## TaNbC (Cm)
DFT (r2SCAN) results
cell length a: 5.420 Å
unit-cell parameter b: 9.389 Å
cell length c: 4.928 Å
angle between the a and c axes of the conventional cell: 90.00 °

## SrBiO2Cl (Cmcm, orthorhombic), (100) slab, 11.4 Å film
PBE0 results
EA: 3.63 eV